Calculated properties

compound & space group & case & theory & remark & swap energy ΔE$_{swap}$ for two nearby atoms [eV] \\
\hline
HfNi$_{2}$Si$_{2}$ & I4/mmm, no. 139 & (Ni_Si + Si_Ni) defect complex, charge: 0 & DFT (r2SCAN) & - & 2.08 \\
Ru$_{3}$Ta$_{2}$Zn & P4/mmm, no. 123 & (Ta_Zn + Zn_Ta) defect complex, charge: 0 & DFT (r2SCAN) & - & -0.04 \\
AuCu$_{8}$Ni$_{2}$ & C2/m, no. 12 & (Cu_Ni + Ni_Cu) defect complex, charge: 0 & DFT (r2SCAN) & - & -0.03 \\
beta-InSe & P6$_{3}$/mmc, no. 194 & (In_Se + Se_In) defect complex, charge: 0 & r2SCAN+rVV10 & ends as another defect, in which an exchanged atom lies far from the site that it was given & 4.80 \\
Sr2Ru7O18 & P-1 & Ru and Sr on each other's sites, charge: 0 & DFT (r2SCAN) & ends as another defect, in which an exchanged atom lies far from the site that it was given & 4.41 \\
CuSiO3 & Pmma & Cu and Si on each other's sites, charge: 0 & r2SCAN+rVV10 & - & 3.24 \\
Hf4Al3 & P6/mmm & Al and Hf on each other's sites, charge: 0 & DFT (r2SCAN) & - & 2.72 \\
diaspore (AlHO$_{2}$) & Pnma, no. 62 & (H_O + O_H) defect complex, charge: 0 & DFT (r2SCAN) & ends as another defect, in which an exchanged atom lies far from the site that it was given & 7.47 \\
hexagonal AsRuZr & - & (As_Ru + Ru_As) defect complex, charge: 0 & DFT (r2SCAN) & - & 2.28 \\
Ca2CuFeO3S & P4/nmm & Cu and Fe on each other's sites, charge: 0 & DFT (r2SCAN) & - & 2.08 \\
Cu$_{2}$O$_{10}$P$_{2}$U & C2/m, no. 12 & (Cu_U + U_Cu) defect complex, charge: 0 & DFT (r2SCAN) & ends as another defect, in which an exchanged atom lies far from the site that it was given & 4.45 \\
θ-CuGa$_{2}$ & - & (Cu_Ga + Ga_Cu) defect complex, charge: 0 & DFT (r2SCAN) & - & 0.85 \\